orthorhombic GeS (space group Pnma) | rev-vdW-DF2 | average electron effective mass: 0.26 m_e
AlBN₂ (space group P3m1), +2% biaxial strain in the (0001) plane | DFT-PBE (remark: doubtful) | average electron effective mass: 0.47 m_e
ScCu2InO4 (space group C2/m), +1.5% uniaxial strain along [001], other dimensions held | GLLB-SC | average electron effective mass: 0.52 m_e
MgSiO₃ perovskite, +1.5% uniaxial strain along [100] | DFT-PBEsol | average electron effective mass: 0.43 m_e